Within HSE06, AsAu₂GaSe₄ (space group I4̄, no. 82) is found to have a calculated smallest direct gap of 1.353 eV and a median energy of the optical transitions of 3.367 eV.
Within r²SCAN, Ba₂O₄Sn (space group Fddd, no. 70) is found to have a calculated smallest direct gap of 3.210 eV.
Within mBJ, ordered Cd₀.₁₂₅Zn₀.₈₇₅O (space group P3m1, no. 156) ((112̄0) in-plane biaxial strain of +2%) is found to have a calculated smallest direct gap of 1.650 eV.
cubic CaO₃Si perovskite (space group Pm3̄m, no. 221) (-3% strain applied along the [001] axis) was studied in PBEsol, where its calculated smallest direct gap equals 5.197 eV.